Calculated properties

r2SCAN shifted to the HSE06 gap predicts that RbBa(NH2)3 (space group C2/c) has an absorption threshold for vertical transitions at α = 1 μm⁻¹ of 3.59 eV, a calculated offset of the absorption onset above the band gap of 0.12 eV, an absorption threshold for vertical transitions at α = 10 μm⁻¹ of 5.34 eV, an absorption coefficient at 589 nm from direct transitions of 0.00 per μm and a η_max of an ideal 0.5 μm thick solar cell (direct transitions only) of 0.8 %.